The reaction Si-H* + SiMe3(NMe2) → Si-NMe2* + SiHMe3 (SiMe3(NMe2) = (dimethylamino)trimethylsilane) on dimerized (100) face of Si0.5Ge0.5 (2×1 reconstruction, every dimer atom singly H-terminated) (simulation cell cross-section 1.22 nm²) was studied in r²SCAN+rVV10 (remark: one random arrangement of the alloy), where its Si-N distance at the transition state (a bond that the reaction forms) equals 1.91 Å, its Si-H distance at the transition state (a bond that the reaction forms) equals 1.76 Å, its Si-H distance at the transition state (a bond that the reaction breaks) equals 1.71 Å and its lower bound on the transition state's imaginary frequency equals 93 cm-1.
The reaction SiMe(NMe2)3 → SiMe(NMe2)2* + NMe2* (SiMe(NMe2)3 = tris(dimethylamino)(methyl)silane) on bare Cu(111) (0.88 nm² cell) was studied in r²SCAN+rVV10 (remark: crowded by its periodic images), where its Si-N distance at the transition state (a bond that the reaction breaks) equals 2.22 Å and its lower bound on the transition state's imaginary frequency equals 153 cm-1.